* SnSi7C8 (P3m1), +4.5% shear strain between [11-20] and [0001]: PW91 calculated direct band gap 2.345 eV
* PbLi2NAs (P4/mmm): r2SCAN+D3(BJ) electronic density of states near the Fermi level (within about 0.2 eV) 0.532 states/eV per atom
* MnCoPd3Pt3 (Pmm2): SevenNet-l3i5 (machine-learned potential) volume 15.0 Å3/atom
* K2ReF4Cl2 (P4/mmm): r2SCAN (remark: doubtful) electronic density of states near the Fermi level (within about 0.2 eV) 0.354 states/eV per atom
* GaScYN3 (I4mm): LDA (remark: doubtful) harmonic mean of the directional hole effective masses 0.387 m0
* monoclinic HfO2 (P21/c), +0.5% biaxial strain in the (010) plane: HSE06@PBE calculated bandgap energy 5.87 eV; vs experimental value: unstrained HfO2 (monoclinic, P21/c): band gap = 5.7 eV
* Ni2Co2SiGe (P-6m2): PBE volume 11.3 Å3/atom
* B1 neodymium monosulfide, +2.4% axial strain along [001] at fixed cross-section: CHGNet 0.3.0 (machine-learned potential) softest optical mode frequency at q = 0 (negative if unstable) 148.8 cm-1